Calculated properties

TiCrAl (Amm2) was studied in r2SCAN, where its number of 3d electrons per titanium atom in filled states equals 2.8, its centroid of the occupied Ti 3d PDOS (EF = 0) equals -1.28 eV, its number of 3d electrons per chromium atom in filled states equals 5.1, its centroid of the occupied Cr 3d PDOS (EF = 0) equals -1.98 eV, its number of 3p electrons per aluminum atom in filled states equals 2.5 and its centroid of the occupied Al 3p PDOS (EF = 0) equals -3.09 eV.